[LDA (VWN)] tetragonal AlGaHf2Pt12 (I4/mmm, no. 139): density of states within about 0.4 eV of the Fermi level = 0.484 states/eV per atom
[DFT-HSE06] NaLiB2C2 (Pmm2): volume = 8.7 Å³ per atom
[DFT-HSE06] monoclinic FLuO3Se (P2_1/m, no. 11), (010) surface, 13.8 Å thick film: electron affinity = 2.18 eV
[MACE-MPA-0 (machine-learned potential)] orthorhombic Cu2O3Sr (Cmmm, no. 65), hafnium on the copper site, substituted fraction x = 1/12: substitution energy = -6.36 eV
[DFT (LDA)] triclinic C2N5Zr7 (P-1, no. 2), phosphorus on the nitrogen site (site 1 of 3), substituted fraction x = 1/10 (remark: doubtful: it includes the strain energy of another functional's geometry): substitution energy = 3.50 eV
[DFT-PBEsol] monoclinic Al2La8S3Sb2Se (C2/m, no. 12): formation energy = -1.37 eV per atom
[RS-DDH] tavorite FLiNiO4S, neutral sulfur on the nickel site (site 1 of 2), simulation box of 32 atoms: calculated widest gap near the Fermi level = 4.200 eV, calculated gap between filled and empty levels = 4.200 eV, net spin moment of the cell = 0.000 μB, largest spin moment on one atom = 1.788 μB
[BEEF-vdW] monoclinic CuPd4Sn (C2/m, no. 12): density of states within about 0.2 eV of the Fermi level = 0.406 states/eV per atom